formula & symmetry & case & method & remark & result \\
\hline
the reaction CH3CH2CH* → CH3CH2C* + H* on Si-terminated C54-TiSi2(111) & - & - & RPBE//rev-vdW-DF2 & - & activation barrier relative to the adsorbed reactant 0.65 eV \\
OH-terminated wz-CoO(0001), 5.7 bridge-bonded OH per nm², a model for cobalt's native oxide & - & MoOF4 adsorbed, 1.40 nm² cell, gas at 10 Pa & transition-state theory on rev-vdW-DF2//r2SCAN+rVV10 & not checked against measurements; includes a rearrangement of the surface; this method nearly closes the oxide's gap & log10 θ$_{eq}$ of the intact molecule at 250 °C, neglecting reactions 0.0 \\
a-InGaZnO$_{4}$ at a low density of 4.75 g/cm³ & - & O atom (bonded to 1 In, 1 Ga and 1 Zn; 3.60 Å from the defect) at an O vacancy holding one H (charge +1; as H on metal; the missing O was bonded to 2 In and 1 Zn; nearest metals In at 2.1 Å, Zn at 2.5 Å, In at 2.6 Å, Zn at 2.9 Å and Zn at 3.7 Å) & HSE06 on r2SCAN geometries & such values missed their lab check; a learned potential made the glass & nuclear quadrupole coupling constant C_Q of ¹⁷O 6.05 MHz \\
otherwise H-terminated Si(001)-(2×1) & - & reaction GeH4(g) → GeH3* + H* (dissociative adsorption) at neighbouring atoms of two dimers in one row (bare Si and bare Si), 2.36 nm² cell & RPBE//r2SCAN+rVV10 & not checked against measurements & pre-reaction adsorption energy, negative when bound -0.01 eV; E(product) − E(separated reactants) -2.19 eV \\
gas-phase dissociative ionization e⁻ + SiF3(SMe) → SiF3 + SMe⁺ + 2 e⁻ & - & - & CCSD(T)//ωB97X-D3(BJ) & not checked against measurements & thermochemical threshold at 0 K 13.24 eV \\
CO$_{2}$(a) → CO(a) + O(a) on the Al-terminated (001) face of θ-CuAl$_{2}$ & - & - & optB88-vdW//rev-vdW-DF2 & the same calculation in rev-vdW-DF2 missed its lab check; the surface itself rearranges; the saddle is mainly another motion than the bond's breaking & activation barrier relative to the adsorbed reactant 0.43 eV; transition-state energy referenced to the vapour-phase reactant -1.14 eV \\
Lu$_{3}$Cu$_{3}$Ga$_{8}$ & #71 & r2SCAN structure, axes a < b < c & LAK & - & average Fermi velocity 5.33 ×10⁵ m/s \\
SiF$_{3}$ adsorbed on the α-cristobalite SiO$_{2}$ (101) surface (4.9 single silanols nm⁻²) & - & coverage 0.61 per nm², intact & r2SCAN+rVV10 & at best metastable, as a reacted form is lower in r2SCAN+rVV10 & net Bader charge of the adsorbate -0.02 e; vacuum energy level shift on adsorption 0.25 eV; modulus of the adsorbate's Hirshfeld-projected spin magnetic moment 0.81 μ_B \\
amorphous Si3N4 with 4.3 NH2 and 4.3 NH per nm² & - & reaction N-H* + Hf(MeCp)2Me2 → N-Hf(MeCp)2Me* + CH4 (Hf(MeCp)2Me2 = dimethylbis(methylcyclopentadienyl)hafnium) at a full inhibitor layer of acetylacetone (enol) (bound by Hacac + NH2* → C5H7O2* + NH3; 3.4 per nm²), less one molecule per cell,, 1.16 nm² cell & optB88-vdW//r2SCAN+rVV10 & not checked against measurements; its edge-sharing tetrahedra may be unusually reactive; one patch of a glass that a learned potential made; the slab has a lower form & E$_{TS}$ − E(separated reactants) 1.30 eV; surface reaction barrier starting from the adsorbed state 2.47 eV; ΔE$_{TS}$, inhibited minus uninhibited surface, each at its best site 1.30 eV; net reaction energy with reactants and products at infinite separation -0.53 eV \\
bare Ru(0001) & - & C atom (in C2H6N; bonded to 3 H and N; one of 2 alike) of the adsorbed product of the step SiMe3* → SiMe2* + Me* (earlier: SiMe3(NMe2) dissociates at its bond to NMe2), coverage 0.99 per nm² & r2SCAN ΔSCF on r2SCAN+rVV10 geometries & not checked against measurements; the product may have lower forms & C 1s binding energy plus the adsorbate-free surface's work function, minus the 1s binding energy of C bonded to 3 H and one N in gas-phase Me3SiNMe2 -0.86 eV; initial-state contribution to ΔE$_{B}$(C 1s), referred to the vacuum level by adding the adsorbate-free slab's work function, relative to the C site with one N and 3 H neighbors in (CH3)3SiN(CH3)2(g) 1.83 eV; C 1s final-state shift relative to C bonded to 3 H and N in gas-phase DMATMS (vacuum-referenced by adding the adsorbate-free surface's work function) -2.69 eV \\
H$_{2}$O + GeH(OH)$_{2}$(GeH$_{3}$) → GeH$_{4}$ + GeH(OH)$_{3}$ (in water) & - & undissociated molecules at 1 mol/L in pure water, no explicit solvent & LC-ωPBE-D3(BJ)/SMD//B3LYP-D4 & checked against only a few measurements & change in Gibbs energy on reaction at 25 °C -18.1 kJ/mol \\
gas-phase electron-impact dissociative ionization RhBr + e⁻ → Br⁺ + Rh + 2e⁻ & - & - & r2SCAN-D4//ωB97X-D3(BJ) & not checked against measurements; includes a large, rough spin-orbit shift; a ground state's spin is unsure; an atom's spin-orbit lowering may be too small & thermochemical threshold at 0 K 14.96 eV \\
Ba_i in CDO (SiCOH), CH3/Si = 2/3 & - & charge +1, mean over cells' lowest sites & r2SCAN & this method missed its lab check; the glass is a bond-switching model & shortest interatomic distance from Ba 2.86 angstrom \\
amorphous In-Ga-Zn oxide (In:Ga:Zn = 3:2:1) & - & O atom (bonded to 3 In and 1 Ga; 3.02 Å from the defect) at an O vacancy holding two H (charge +2; as one H on metal and a hydroxyl; the missing O was bonded to 2 In, 1 Ga and 1 Zn; nearest metals Ga at 1.9 Å, Zn at 2.4 Å, In at 2.7 Å, In at 3.0 Å and In at 3.7 Å) & r2SCAN & such values missed their lab check; a learned potential made the glass; the sign means little, as η is near 1 & nuclear quadrupole coupling constant C_Q of ¹⁷O -2.66 MHz; η$_{Q}$ 0.97 \\
Co-doped m-Hf$_{0.5}$Zr$_{0.5}$O$_{2}$ (P21/c), 3.12 cat% Co, with 1.56% compensating O vacancies & - & stress-free, one quasi-random Zr16Hf15CoO63 cell & r2SCAN & not checked against measurements & min(a$_{pc}$, b$_{pc}$, c$_{pc}$) 5.138 angstrom; intermediate axis length of the pseudocubic unit cell 5.193 angstrom; pseudocubic long-axis length 5.313 angstrom \\
fcc Ir & Fm-3m & vanadium (V, which isn't a vacancy) on Ir's site & PBEsol & this method missed its lab check & elastic dipole P, with P$_{ij}$ = P δ$_{ij}$ (positive for expansion of the host) -3.6 eV \\
clean amorphous HfO$_{2}$ surface & - & reaction Hf* + 2 Ga(CH3)3(g) → [2 Ga in Hf's place, with 2 CH3 adsorbed]* + Hf(CH3)4(g) at a top Hf atom (originally bonded to 5 O), 1.19 nm² cell & HSE06-D3(BJ)//r2SCAN+rVV10 & not checked against measurements; one patch of a glass that a learned potential made; the new atom lies far from the old one's site & reaction energy of the conversion 1.75 eV \\
the gas-phase ion-pair formation e⁻ + YH(vinyl)2 → Y(vinyl)2⁺ + H⁻ + e⁻ & - & - & ωB97M-V//ωB97X-D3(BJ) & not checked against measurements & thermochemical threshold at 0 K 7.70 eV \\
O on Se's site beside O on Se's site across the layer in free-standing monolayer 2H-WSe2 & - & - & r2SCAN+rVV10 & not checked against measurements & formation energy of the neutral defect relative to gas-phase O$_{2}$ and solid Se -3.75 eV \\
bare (100) face of TiN & - & pentanenitrile adsorbed, 1.16 nm² cell & r2SCAN+rVV10 & not checked against measurements & molecular adsorption energy (negative if bound) -1.06 eV \\
bare (10$\bar{1}$0)-oriented GaN substrate & - & etch step *NH2 + *NH → *N + NH3(g) (NH3 forming from NH2 and a neighbouring NH; once the site has reacted with 3 HF), 0.99 nm² cell & HSE06-D3(BJ)//r2SCAN+rVV10 & not checked against measurements; the initial surface may have a lower form & reaction barrier height 3.28 eV; reverse barrier height measured from the adsorbed product state 0.70 eV \\
bare α-Al2O3(0001) & - & C atom (bonded to 3 H and C; C-C 1.49 Å) of intact adsorbed acetone, coverage 0.73 per nm² & PBEsol ΔSCF on r2SCAN+rVV10 geometries & less sure, as electrons probably drifted into a level that the hole pulls down & C 1s core ionization energy (relative to the vacuum level of the surface with no adsorbate, calibrated using one experimental peak) 291.66 eV \\
NiAl & #221 & vacancy-mediated migration of Hf, on Al's site, paired with a vacancy of Al & RPBE on r2SCAN geometries & the same calculation in r2SCAN missed its lab check; an upper bound & activation energy of diffusion at a fixed vacancy concentration 1.46 eV \\
Ti$_{2}$AlC & #194 & neutral Al vacancy ($\mathrm{V_{Al}}$), removed Al referred to the pure element & r2SCAN+rVV10 on rescaled r2SCAN geometries & not checked against measurements & energy of formation 3.17 eV \\